Me-amd* + BH2* formation from BH2N(C(CH3)(NCH3))(CH3)* on a (10-15)-oriented Ru surface, Me-amd: N,N'-dimethylacetamidinate by optB88-vdW//rev-vdW-DF2 (remark: the same calculation in rev-vdW-DF2 missed its lab check) → forward barrier Ea,fwd, referenced to the adsorbed reactant 0.77 eV, transition-state energy relative to the gas-phase reactant -2.66 eV